{"formula": "TiSi", "sg": "Cmmm", "case": "(010) surface, 12.4 Å film", "xc": "PET-OMAD-S (machine-learned potential)", "surface energy [J/m2]": 1.27}
{"formula": "SnAg3(100) slab", "sg": "Pmmn", "case": "7.2 Å film", "xc": "GGA-PBE", "remark": "doubtful: it includes the strain energy of another functional's geometry", "surface energy [J/m2]": 0.51}
{"formula": "C40 VSi2", "sg": "P6222", "case": "(0001) surface, 10.6 Å film", "xc": "PET-OMat-S (machine-learned potential)", "surface energy [J/m2]": 1.98}
{"formula": "wurtzite GaAs(10-10) slab", "sg": "P63mc", "case": "17.5 Å film", "experiment": "GaAs (zinc-blende, F-43m): surface energy 0.86 J/m² ((110) face)", "xc": "GGA-PBEsol", "remark": "doubtful: it includes the strain energy of another functional's geometry", "surface energy [J/m2]": 0.59}
{"formula": "NiCoGeSi(110) slab", "sg": "P4mm", "case": "6.6 Å film", "xc": "GGA-PBE", "remark": "doubtful: it includes the strain energy of another functional's geometry", "surface energy [J/m2]": 0.90}
{"formula": "AlFeF5(100) slab", "sg": "Immm", "case": "5.4 Å film", "xc": "GGA-PBEsol", "surface energy [J/m2]": 0.74}
{"formula": "hexagonal ZnTe(10-10) slab", "sg": "P63mc", "case": "11.1 Å film", "experiment": "ZnTe (F-43m): surface energy 0.56 J/m² ((110) face, fracture energy, fracture experiments)", "xc": "PBE+D3(BJ)", "remark": "doubtful: it includes the strain energy of another functional's geometry", "surface energy [J/m2]": 0.42}
{"formula": "Ga4CoTh(110) slab", "sg": "Cmcm", "case": "4.0 Å film", "xc": "GGA-PBEsol", "surface energy [J/m2]": 1.39}
{"formula": "CdCoF4", "sg": "Cmmm", "case": "(010) surface, 13.9 Å film", "xc": "MACE-MPA-0 (machine-learned potential)", "surface energy [J/m2]": 0.41}
{"formula": "GeSiO4(010) slab", "sg": "Cmmm", "case": "12.3 Å film", "xc": "MACE-MPA-0+D3(BJ) (machine-learned potential)", "surface energy [J/m2]": 1.38}
{"formula": "Ru2SrAs2(100) slab", "sg": "I4/mmm", "case": "6.2 Å film", "xc": "r²SCAN+SOC", "remark": "doubtful: it includes the strain energy of another functional's geometry", "surface energy [J/m2]": 1.49}
{"formula": "B2NAs(010) slab", "sg": "C2/m", "case": "5.3 Å film", "xc": "PET-OMAD-S (machine-learned potential)", "surface energy [J/m2]": 0.84}
{"formula": "GaInAsSb(11-20) slab", "sg": "P3m1", "case": "8.7 Å film", "xc": "PW91", "remark": "doubtful: it includes the strain energy of another functional's geometry", "surface energy [J/m2]": 0.27}
{"formula": "Ta2ZrC3(11-20) slab", "sg": "P-3m1", "case": "9.6 Å film", "xc": "vdW-DF-cx", "remark": "doubtful: it includes the strain energy of another functional's geometry", "surface energy [J/m2]": 3.81}
{"formula": "Zn4SSe2Te(11-20) slab", "sg": "P3m1", "case": "10.0 Å film", "xc": "LDA", "remark": "doubtful: it includes the strain energy of another functional's geometry", "surface energy [J/m2]": 0.43}
{"formula": "AgBaO2(001) slab", "sg": "Cmcm", "case": "6.6 Å film", "xc": "GGA-PBE", "surface energy [J/m2]": 0.57}
{"formula": "wurtzite MgO", "sg": "P63mc", "case": "(11-20) surface, 5.0 Å film", "experiment": "MgO (Fm-3m): mean surface energy 1.2 J/m² (approximate experimental value)", "xc": "LDA", "remark": "doubtful: it includes the strain energy of another functional's geometry", "surface energy [J/m2]": 1.70}
{"formula": "KHS(100) slab", "sg": "P21/m", "case": "8.4 Å film", "xc": "MACE-MPA-0 (machine-learned potential)", "surface energy [J/m2]": 0.26}
{"formula": "C54 TiSi2(001) slab", "sg": "Fddd", "case": "10.7 Å film", "xc": "GGA-PBE", "surface energy [J/m2]": 1.90}
{"formula": "Au4N3F3(100) slab", "sg": "C2", "case": "13.4 Å film", "xc": "GGA-PBE", "surface energy [J/m2]": 0.48}
{"formula": "body-centered cubic Au(110) slab", "case": "9.2 Å film", "experiment": "Au (Fm-3m): mean surface energy 1.4 J/m² (solid-vapor)", "xc": "PET-OMat-S (machine-learned potential)", "surface energy [J/m2]": 0.78}
{"formula": "PtNiGeSi", "sg": "Pmc21", "case": "(010) surface, 6.0 Å film", "xc": "GGA-PBEsol", "remark": "doubtful: it includes the strain energy of another functional's geometry", "surface energy [J/m2]": 2.06}
{"formula": "Y2O3", "sg": "P-421c", "case": "(001) surface, 8.8 Å film", "experiment": "Y2O3 (cubic, Ia-3): mean surface energy 1.66 J/m² (surface enthalpy)", "xc": "optB88-vdW", "remark": "doubtful: it includes the strain energy of another functional's geometry", "surface energy [J/m2]": 1.48}
{"formula": "Co2Cr(001) slab", "sg": "I4/mmm", "case": "10.3 Å film", "xc": "PET-OMat-S (machine-learned potential)", "surface energy [J/m2]": 2.68}
{"formula": "CuNiCo(010) slab", "sg": "Imm2", "case": "9.0 Å film", "xc": "GGA-PBEsol", "remark": "doubtful: it includes the strain energy of another functional's geometry", "surface energy [J/m2]": 2.40}
{"formula": "GaIn3N4(010) slab", "sg": "Cm", "case": "8.6 Å film", "xc": "PET-OMat-S (machine-learned potential)", "surface energy [J/m2]": 1.25}
{"formula": "AlGa2As2Sb(100) slab", "sg": "I-4m2", "case": "4.2 Å film", "xc": "PBE+D3(BJ)", "remark": "doubtful: it includes the strain energy of another functional's geometry", "surface energy [J/m2]": 0.65}
{"formula": "WP2(010) slab", "sg": "Cmc21", "case": "5.6 Å film", "xc": "PET-OMAD-S (machine-learned potential)", "surface energy [J/m2]": 1.35}
{"formula": "PbSb2O6-type CaSb2O6(11-20) slab", "case": "10.5 Å film", "xc": "GGA-PBEsol", "surface energy [J/m2]": 1.35}
{"formula": "B1 KCl(001) slab", "case": "12.5 Å film", "experiment": "surface energy 0.11 J/m² ((001) face, extrapolated to 0 K, cleavage or contact angle)", "xc": "MACE-MPA-0+D3(BJ) (machine-learned potential)", "surface energy [J/m2]": 0.24}
{"formula": "Al2CuAu(100) slab", "sg": "P21/m", "case": "12.4 Å film", "xc": "PET-MAD-S 1.6 (machine-learned potential)", "surface energy [J/m2]": 1.25}
{"formula": "Cu2AgWTi(110) slab", "sg": "I4mm", "case": "7.7 Å film", "xc": "PET-OMat-S (machine-learned potential)", "surface energy [J/m2]": 1.61}